## chalcopyrite AgAlS2 (space group I-42d)
r2SCAN with spin–orbit coupling results
spin-splitting energy ΔE (VB): 5 meV
spin splitting of the conduction band: 0.00 meV

## CsMnZr₆I₁₄ (space group #64)
r2SCAN with spin–orbit coupling results
spin-splitting energy ΔE (VB): 0.00 meV
valence-band spin-splitting strength α_v: 0.00 eV Å
spin splitting of the conduction band: 0.00 meV
conduction-band spin-splitting constant α: 0.00 eV Å

## mullite-type Al₈O₅(BO₄)(BO₃)₃
r2SCAN with spin–orbit coupling results
spin-splitting energy ΔE (VB): 0.00 meV
valence-band spin-splitting strength α_v: 0.00 eV Å
spin splitting of the conduction band: 0.00 meV
conduction-band spin-splitting constant α: 0.00 eV Å

## C₄H₃CuI₂N₂ (space group #19)
r2SCAN with spin–orbit coupling results
spin-splitting energy ΔE (VB): 4 meV
spin splitting of the conduction band: 3 meV
conduction-band spin-splitting constant α: 0.07 eV Å

## KYGe₂O₆ (space group #15)
r2SCAN with spin–orbit coupling results
spin-splitting energy ΔE (VB): 0.00 meV
valence-band spin-splitting strength α_v: 0.00 eV Å
spin splitting of the conduction band: 0.00 meV
conduction-band spin-splitting constant α: 0.00 eV Å

## Ca₂(PO₄)Br (space group #57)
r2SCAN with spin–orbit coupling results
spin-splitting energy ΔE (VB): 0.00 meV
valence-band spin-splitting strength α_v: 0.00 eV Å
spin splitting of the conduction band: 0.00 meV
conduction-band spin-splitting constant α: 0.00 eV Å

## C13H18O2S5 (space group C2/c)
r2SCAN with spin–orbit coupling results
spin-splitting energy ΔE (VB): 0.00 meV
valence-band spin-splitting strength α_v: 0.00 eV Å
spin splitting of the conduction band: 0.00 meV
conduction-band spin-splitting constant α: 0.00 eV Å

## K₂GeSeS₂ (space group #12)
r2SCAN with spin–orbit coupling results
spin-splitting energy ΔE (VB): 0.00 meV
valence-band spin-splitting strength α_v: 0.00 eV Å
spin splitting of the conduction band: 0.00 meV
conduction-band spin-splitting constant α: 0.00 eV Å

## C₁₀H₁₄ClN₅O₄ (space group #11)
r2SCAN with spin–orbit coupling results
spin-splitting energy ΔE (VB): 0.00 meV
valence-band spin-splitting strength α_v: 0.00 eV Å
spin splitting of the conduction band: 0.00 meV
conduction-band spin-splitting constant α: 0.00 eV Å

## Fr2AgGaF6 (space group Fm-3m)
r2SCAN with spin–orbit coupling results
spin-splitting energy ΔE (VB): 0.00 meV
valence-band spin-splitting strength α_v: 0.00 eV Å
spin splitting of the conduction band: 0.00 meV
conduction-band spin-splitting constant α: 0.00 eV Å

## CsSiH₅ (space group #74)
r2SCAN with spin–orbit coupling results
spin-splitting energy ΔE (VB): 0.00 meV
valence-band spin-splitting strength α_v: 0.00 eV Å
spin splitting of the conduction band: 0.00 meV
conduction-band spin-splitting constant α: 0.00 eV Å

## Bi₂ZnO₄ (space group #135)
r2SCAN with spin–orbit coupling results
spin-splitting energy ΔE (VB): 0.00 meV
valence-band spin-splitting strength α_v: 0.00 eV Å
spin splitting of the conduction band: 0.00 meV
conduction-band spin-splitting constant α: 0.00 eV Å

## Cs₂Li₂BaBr₆ (space group #12)
r2SCAN with spin–orbit coupling results
spin-splitting energy ΔE (VB): 0.00 meV
valence-band spin-splitting strength α_v: 0.00 eV Å
spin splitting of the conduction band: 0.00 meV
conduction-band spin-splitting constant α: 0.00 eV Å

## norsethite BaMg(CO₃)₂ (space group #166)
r2SCAN with spin–orbit coupling results
spin-splitting energy ΔE (VB): 0.00 meV
valence-band spin-splitting strength α_v: 0.00 eV Å
spin splitting of the conduction band: 0.00 meV
conduction-band spin-splitting constant α: 0.00 eV Å

## Mg₃BeAl₈O₁₆ (space group #186)
r2SCAN with spin–orbit coupling results
spin-splitting energy ΔE (VB): 0.00 meV
spin splitting of the conduction band: 0.00 meV

## K6CdBr8 (space group Fm-3m)
r2SCAN with spin–orbit coupling results
spin-splitting energy ΔE (VB): 0.00 meV
valence-band spin-splitting strength α_v: 0.00 eV Å
spin splitting of the conduction band: 0.00 meV
conduction-band spin-splitting constant α: 0.00 eV Å

## K₂LiAgCl₄ (space group #74)
r2SCAN with spin–orbit coupling results
spin-splitting energy ΔE (VB): 0.00 meV
valence-band spin-splitting strength α_v: 0.00 eV Å
spin splitting of the conduction band: 0.00 meV
conduction-band spin-splitting constant α: 0.00 eV Å

## braggite PdPt₃S₄
r2SCAN with spin–orbit coupling results
spin-splitting energy ΔE (VB): 0.00 meV
valence-band spin-splitting strength α_v: 0.00 eV Å
spin splitting of the conduction band: 0.00 meV
conduction-band spin-splitting constant α: 0.00 eV Å

## Ba₂CaO₃ (space group #164)
r2SCAN with spin–orbit coupling results
spin-splitting energy ΔE (VB): 0.00 meV
valence-band spin-splitting strength α_v: 0.00 eV Å
spin splitting of the conduction band: 0.00 meV
conduction-band spin-splitting constant α: 0.00 eV Å

## CsBa(BH4)3 (space group P21212)
r2SCAN with spin–orbit coupling results
spin-splitting energy ΔE (VB): 0.00 meV
spin splitting of the conduction band: 28 meV

## SrCuInS₃ (space group #11)
r2SCAN with spin–orbit coupling results
spin-splitting energy ΔE (VB): 0.00 meV
valence-band spin-splitting strength α_v: 0.00 eV Å
spin splitting of the conduction band: 0.00 meV
conduction-band spin-splitting constant α: 0.00 eV Å

## TiF₄ (space group #15)
r2SCAN with spin–orbit coupling results
spin-splitting energy ΔE (VB): 0.00 meV
valence-band spin-splitting strength α_v: 0.00 eV Å
spin splitting of the conduction band: 0.00 meV
conduction-band spin-splitting constant α: 0.00 eV Å

## RbVWO₆ (space group #149)
r2SCAN with spin–orbit coupling results
spin-splitting energy ΔE (VB): 0.00 meV
valence-band spin-splitting strength α_v: 0.10 eV Å
spin splitting of the conduction band: 78 meV

## TlSc(SO4)2 (space group P-3m1)
r2SCAN with spin–orbit coupling results
spin-splitting energy ΔE (VB): 0.00 meV
valence-band spin-splitting strength α_v: 0.00 eV Å
spin splitting of the conduction band: 0.00 meV
conduction-band spin-splitting constant α: 0.00 eV Å

## AgHgI (space group #6)
r2SCAN with spin–orbit coupling results
spin-splitting energy ΔE (VB): 30 meV
spin splitting of the conduction band: 92 meV

## Tl4Ta2S11 (space group P-1)
r2SCAN with spin–orbit coupling results
spin-splitting energy ΔE (VB): 0.00 meV
valence-band spin-splitting strength α_v: 0.00 eV Å
spin splitting of the conduction band: 0.00 meV
conduction-band spin-splitting constant α: 0.00 eV Å

## YMoN3 (space group Cmcm)
r2SCAN with spin–orbit coupling results
spin-splitting energy ΔE (VB): 0.00 meV
valence-band spin-splitting strength α_v: 0.00 eV Å
spin splitting of the conduction band: 0.00 meV
conduction-band spin-splitting constant α: 0.00 eV Å

## CaPS₄ (space group #2)
r2SCAN with spin–orbit coupling results
spin-splitting energy ΔE (VB): 0.00 meV
valence-band spin-splitting strength α_v: 0.00 eV Å
spin splitting of the conduction band: 0.00 meV
conduction-band spin-splitting constant α: 0.00 eV Å

## CsNa3U4Mo2O20 (space group P-1)
r2SCAN with spin–orbit coupling results
spin-splitting energy ΔE (VB): 0.00 meV
valence-band spin-splitting strength α_v: 0.00 eV Å
spin splitting of the conduction band: 0.00 meV
conduction-band spin-splitting constant α: 0.00 eV Å

## MgZrCl6 (space group P-31c)
r2SCAN with spin–orbit coupling results
spin-splitting energy ΔE (VB): 0.00 meV
valence-band spin-splitting strength α_v: 0.00 eV Å
spin splitting of the conduction band: 0.00 meV
conduction-band spin-splitting constant α: 0.00 eV Å

## Cs5NpS6 (space group C2/m)
r2SCAN with spin–orbit coupling results
spin-splitting energy ΔE (VB): 0.00 meV
valence-band spin-splitting strength α_v: 0.00 eV Å
spin splitting of the conduction band: 0.00 meV
conduction-band spin-splitting constant α: 0.00 eV Å

## Rb₂Y₂Se₃S (space group #156)
r2SCAN with spin–orbit coupling results
spin-splitting energy ΔE (VB): 0.00 meV
spin splitting of the conduction band: 0.00 meV